r2SCAN ΔSCF on r2SCAN+rVV10 geometries run on hydroxylated m-HfO2(-111) slab with 2.3 singly coordinated and 2.3 bridge-bonded OH groups per nm² of surface, S atom (bonded to H and C, and to Hf of the surface; donating an H bond to O) of intact adsorbed HexSH, coverage 0.76 × 10¹⁴ cm⁻² (remark: its lab check passed, but had no case like this) finished: S 2p3/2 core ionization energy (relative to the vacuum level of the surface with no adsorbate, calibrated using one experimental peak) = 168.27 eV
r2SCAN ΔSCF on r2SCAN+rVV10 geometries run on Mo(110) with one threefold-site O atom per two top-layer Mo atoms (2×1 periodicity), S atom (bonded to H and C, and to Mo of the surface) of intact adsorbed BuSH, coverage 0.89 × 10¹⁴ cm⁻² (remark: its lab check passed, but had no case like this; at best metastable, as a reacted form is lower) finished: S 2p3/2 binding energy (referenced to the Fermi level, calibrated to one measured line) = 163.69 eV
PBEsol ΔSCF on HSE06 geometries run on structural model 3 of SiO2 on (001)-oriented Si, added S atom (bonded to 2 Si at 2.12 Å with an angle of 114°; 1.9 Å into the Si from the interface) at a regular Si-Si bond with added S (charge 0; 1.5 Å into the Si from the interface) in a stack (remark: atoms' shifts narrowly missed their lab check; one small model of the interface) finished: B.E. of the S 2p3/2 photoelectron line w.r.t. Ev of Si, after calibration to one measured line = 161.85 eV
HSE06 ΔSCF on r2SCAN+rVV10 geometries run on clean (10-10)-oriented AlN surface, S atom (in F3S; bonded to 3 F, and to N of the surface) of reacted SF6 (split into F3S (on N) and 3 × F (on Al)), coverage 1.08 × 10¹⁴ cm⁻² (remark: its lab check passed, but had no case like this; other products may be lower; less sure, as electrons probably drifted into a level that the hole pulls down; functionals disagree widely) finished: S 2p3/2 core ionization energy (relative to the vacuum level of the surface with no adsorbate, calibrated using one experimental peak) = 177.15 eV
RPBE ΔSCF on r2SCAN+rVV10 geometries run on Ir(111) with one fcc-bound O atom per four top-layer Ir atoms (2×2 periodicity), S atom (bonded to 2 H, and to Ir of the surface) of intact adsorbed H2S, coverage 0.98 × 10¹⁴ cm⁻² finished: S 2p3/2 binding energy (referenced to the Fermi level, calibrated to one measured line) = 163.84 eV
RPBE ΔSCF on r2SCAN+rVV10 geometries run on H/Ru(0001) (1 ML, fcc hollow), S atom (bonded to 3 Ru of the surface) of adsorbed atomic S, coverage 0.99 × 10¹⁴ cm⁻² finished: S 2p3/2 binding energy (referenced to the Fermi level, calibrated to one measured line) = 161.64 eV
r2SCAN ΔSCF on r2SCAN+rVV10 geometries run on bare RuAl(110), S atom (bonded to 2 O, and to 2 Ru of the surface) of intact adsorbed SO2, coverage 1.00 per nm² (remark: its lab check passed, but had no case like this) finished: S 2p3/2 binding energy (referenced to the Fermi level, calibrated to one measured line) = 164.95 eV
PBEsol ΔSCF on r2SCAN+rVV10 geometries run on clean amorphous InGaZnO4 surface, S atom (in C2H5S; bonded to C, and to 2 Zn of the surface) of reacted EtSH (split into C2H5S (on Zn) and H (on O)), coverage 0.86 × 10¹⁴ cm⁻² (remark: its lab check passed, but had no case like this; one small patch, and a learned potential made the glass; other products may be lower) finished: S 2p3/2 core ionization energy (relative to the vacuum level of the surface with no adsorbate, calibrated using one experimental peak) = 168.24 eV
PBEsol ΔSCF on r2SCAN+rVV10 geometries run on clean (100)-oriented TiN surface, S atom (bonded to 2 H, and to Ti of the surface) of intact adsorbed H2S, coverage 0.86 × 10¹⁴ cm⁻² (remark: its lab check passed, but had no case like this) finished: S 2p3/2 binding energy (referenced to the Fermi level, calibrated to one measured line) = 164.57 eV
r2SCAN ΔSCF on r2SCAN+rVV10 geometries run on gaseous sulfuryl chloride (SO2Cl2), S atom (bonded to 2 O and 2 Cl), molecule in isolation finished: S 2p3/2 photoelectron peak position on a vacuum-referenced binding-energy scale calibrated with one experimental line = 175.98 eV, S 2p3/2 CLS relative to S coordinated to 2 H in an isolated H2S molecule = 5.78 eV, initial-state term of ΔEB(S 2p3/2) relative to S attached to 2 H in H2S gas = 6.45 eV, screening term in ΔEB(S 2p3/2) relative to S bound to 2 H in H2S(g) = -0.67 eV
HSE06 ΔSCF on r2SCAN+rVV10 geometries run on bixbyite-phase In2O3(111) after hydroxylation, with 3.4 OH/nm² in bridging positions, S atom (in C2H5S; bonded to C, and to In of the surface; accepting 2 H bonds from O) of reacted EtSH (split into C2H5S (on In) and H (on O)), coverage 0.56 × 10¹⁴ cm⁻² (remark: its lab check passed, but had no case like this; other products may be lower) finished: S 2p3/2 core ionization energy (relative to the vacuum level of the surface with no adsorbate, calibrated using one experimental peak) = 165.90 eV
r2SCAN ΔSCF on r2SCAN+rVV10 geometries run on bare NiAl(110), S atom (bonded to 2 H, and to Ni of the surface) of intact adsorbed H2S, coverage 1.08 per nm² (remark: its lab check passed, but had no case like this) finished: S 2p3/2 binding energy (referenced to the Fermi level, calibrated to one measured line) = 164.01 eV
PBEsol ΔSCF on r2SCAN+rVV10 geometries run on pristine W(110), S atom (in C6H5S; bonded to C, and to 3 W of the surface) of reacted PhSH (split into C6H5S (on W) and H (on W)), coverage 0.88 × 10¹⁴ cm⁻² (remark: its lab check passed, but had no case like this; other products may be lower) finished: S 2p3/2 binding energy (referenced to the Fermi level, calibrated to one measured line) = 163.12 eV
RPBE ΔSCF on r2SCAN+rVV10 geometries run on clean (001) face of TiSi2 in the C54 structure, S atom (bonded to H and C, and to Ti of the surface) of intact adsorbed BuSH, coverage 0.64 × 10¹⁴ cm⁻² (remark: its lab check passed, but had no case like this; the thin slab distorts; the surface is metastable, as it has a lower form) finished: S 2p3/2 binding energy (referenced to the Fermi level, calibrated to one measured line) = 163.89 eV
PBEsol ΔSCF on r2SCAN+rVV10 geometries run on pristine Rh(111), S atom (bonded to 3 Rh of the surface) of reacted H2S (split into S (on Rh) and 2 × H (on Rh)), coverage 1.01 × 10¹⁴ cm⁻² (remark: other products may be lower) finished: S 2p3/2 binding energy (referenced to the Fermi level, calibrated to one measured line) = 161.85 eV
r2SCAN ΔSCF on r2SCAN+rVV10 geometries run on hydroxylated anatase TiO2(001) surface (4.7 terminal OH/nm²), S atom (in C2H5S; bonded to C, and to Ti of the surface; accepting an H bond from O) of the adsorbed product of the step OH* + EtSH → SEt* + H2O, coverage 0.78 × 10¹⁴ cm⁻² (remark: its lab check passed, but had no case like this; the real surface's full reconstruction is left out; the product may have lower forms) finished: S 2p3/2 core ionization energy (relative to the vacuum level of the surface with no adsorbate, calibrated using one experimental peak) = 167.06 eV
HSE06 ΔSCF on r2SCAN+rVV10 geometries run on bare Si(100) in the p(2×2) buckled-dimer reconstruction, S atom (in C2H5S; bonded to C, and to Si of the surface) of reacted EtSH (split into C2H5S (on Si) and H (on Si)), coverage 0.85 × 10¹⁴ cm⁻² (remark: its lab check passed, but had no case like this; other products may be lower) finished: S 2p3/2 core ionization energy (relative to the vacuum level of the surface with no adsorbate, calibrated using one experimental peak) = 167.17 eV
PBEsol ΔSCF on r2SCAN+rVV10 geometries run on (0001) face of hexagonal-phase La2O3 after hydroxylation, with OH at an areal density of 10.0 nm⁻², S atom (in C2H5S; bonded to C, and to 2 La of the surface; accepting an H bond from O) of the adsorbed product of the step OH* + EtSH → SEt* + H2O, coverage 0.83 × 10¹⁴ cm⁻² (remark: its lab check passed, but had no case like this; one of several forms of this termination; the surface is metastable, as it has a lower form; the product may have lower forms; a little less sure, as it converged slowly) finished: S 2p3/2 core ionization energy (relative to the vacuum level of the surface with no adsorbate, calibrated using one experimental peak) = 165.16 eV
HSE06 ΔSCF on r2SCAN+rVV10 geometries run on β-Si3N4(0001) with 6.0 NH2 and 6.0 NH per nm², S atom (bonded to N of the surface; accepting 2 H bonds from N) of adsorbed atomic S, coverage 0.67 per nm² (remark: its lab check passed, but had no case like this; at best metastable, as a reacted form is lower) finished: S 2p3/2 core ionization energy (relative to the vacuum level of the surface with no adsorbate, calibrated using one experimental peak) = 165.20 eV
PBEsol ΔSCF on r2SCAN+rVV10 geometries run on zinc-blende ZnS(110), with one H2S for each top Zn, a third of them split into SH and H, surface S atom (bonded to H and Zn; accepting 2 H bonds from S, donating an H bond to S; level with the surface's top heavy atom; one of 2 alike) (remark: its lab check passed, but had no case like this; the surface is metastable, as it has a lower form) finished: S 2p3/2 photoelectron peak position on a vacuum-referenced binding-energy scale calibrated with one experimental line = 166.57 eV, binding energy offset of the sulfur 2p3/2 photoemission peak from the substrate's own peak = 0.09 eV
r2SCAN ΔSCF on r2SCAN+rVV10 geometries run on pristine Si0.5Ge0.5(100) with buckled dimers in a p(2×2) arrangement, S atom (in SH; bonded to H, and to Si of the surface) of reacted H2S (split into SH (on Si) and H (on Ge)), coverage 0.82 × 10¹⁴ cm⁻² (remark: its lab check passed, but had no case like this; one random arrangement of the alloy; other products may be lower) finished: S 2p3/2 core ionization energy (relative to the vacuum level of the surface with no adsorbate, calibrated using one experimental peak) = 167.20 eV
RPBE ΔSCF on r2SCAN+rVV10 geometries run on pristine Co(0001), S atom (bonded to H and C, and to 2 Co of the surface) of intact adsorbed MeSH, coverage 1.19 × 10¹⁴ cm⁻² (remark: its lab check passed, but had no case like this; at best metastable, as a reacted form is lower) finished: S 2p3/2 binding energy (referenced to the Fermi level, calibrated to one measured line) = 163.92 eV
HSE06 ΔSCF on r2SCAN+rVV10 geometries run on OH-terminated amorphous SiO2 (4.1 OH nm⁻²), S atom (in a molecule with no bond to the surface; bonded to H and C; accepting 2 H bonds from O) of intact adsorbed BuSH, coverage 0.69 × 10¹⁴ cm⁻² (remark: its lab check passed, but had no case like this; one small patch, and a learned potential made the glass; the surface is metastable, as it has a lower form) finished: S 2p3/2 core ionization energy (relative to the vacuum level of the surface with no adsorbate, calibrated using one experimental peak) = 169.59 eV
RPBE ΔSCF on r2SCAN+rVV10 geometries run on pristine Cu(111), S atom (bonded to 2 C, and to Cu of the surface) of intact adsorbed thiophene, coverage 1.14 × 10¹⁴ cm⁻² (remark: its lab check passed, but had no case like this) finished: S 2p3/2 binding energy (referenced to the Fermi level, calibrated to one measured line) = 164.22 eV
PBEsol ΔSCF on r2SCAN+rVV10 geometries run on clean α-Al2O3(0001) slab, S atom (bonded to H and C, and to Al of the surface) of intact adsorbed EtSH, coverage 0.73 × 10¹⁴ cm⁻² (remark: its lab check passed, but had no case like this) finished: S 2p3/2 core ionization energy (relative to the vacuum level of the surface with no adsorbate, calibrated using one experimental peak) = 169.87 eV
r2SCAN ΔSCF on r2SCAN+rVV10 geometries run on clean CoSi2(111) with the surface stacking sequence Si/Co/Si, S atom (bonded to H and C, and to Co of the surface) of intact adsorbed MeSH, coverage 0.91 × 10¹⁴ cm⁻² (remark: its lab check passed, but had no case like this) finished: S 2p3/2 binding energy (referenced to the Fermi level, calibrated to one measured line) = 163.68 eV
RPBE ΔSCF on r2SCAN+rVV10 geometries run on gaseous benzenethiol (PhSH), S atom (bonded to H and C), molecule in isolation finished: S 2p3/2 photoelectron peak position on a vacuum-referenced binding-energy scale calibrated with one experimental line = 169.35 eV, S 2p3/2 CLS relative to S coordinated to 2 H in an isolated H2S molecule = -0.85 eV
RPBE ΔSCF on r2SCAN+rVV10 geometries run on pristine Al(111), S atom (bonded to H and C, and to Al of the surface) of intact adsorbed EtSH, coverage 0.91 × 10¹⁴ cm⁻² (remark: its lab check passed, but had no case like this) finished: S 2p3/2 binding energy (referenced to the Fermi level, calibrated to one measured line) = 163.84 eV
HSE06 ΔSCF on r2SCAN+rVV10 geometries run on bare monoclinic ZrO2(-111), S atom (bonded to H and C, and to Zr of the surface; donating an H bond to O) of intact adsorbed EtSH, coverage 0.75 per nm² (remark: its lab check passed, but had no case like this) finished: S 2p3/2 core ionization energy (relative to the vacuum level of the surface with no adsorbate, calibrated using one experimental peak) = 168.37 eV
PBEsol ΔSCF on r2SCAN+rVV10 geometries run on clean (110)-oriented GaAs surface, S atom (bonded to H and C, and to Ga of the surface) of intact adsorbed EtSH, coverage 0.74 × 10¹⁴ cm⁻² (remark: its lab check passed, but had no case like this) finished: S 2p3/2 core ionization energy (relative to the vacuum level of the surface with no adsorbate, calibrated using one experimental peak) = 168.50 eV
r2SCAN ΔSCF on r2SCAN+rVV10 geometries run on hydroxyl-covered wurtzite-type ZnO(0001) bearing 5.6 bridge-bonded OH groups per square nanometer, S atom (in SH; bonded to H, and to Zn of the surface; accepting an H bond from O) of reacted H2S (split into SH (on Zn) and H (on O)), coverage 0.92 × 10¹⁴ cm⁻² (remark: its lab check passed, but had no case like this; the slab has an unscreened polarization field; the slab's own field lowers the top's lines by roughly 0.2 eV against the substrate's; other products may be lower) finished: S 2p3/2 core ionization energy (relative to the vacuum level of the surface with no adsorbate, calibrated using one experimental peak) = 165.30 eV